DFT results

Within r2SCAN meta-GGA, monoclinic Ga3NiZr3 [C2/m, No. 12] (face: (2 0 -1), rich: Ga) is found to have a surface energy of the most stable (20−1) termination in the Ga-rich limit of 1.46 J/m².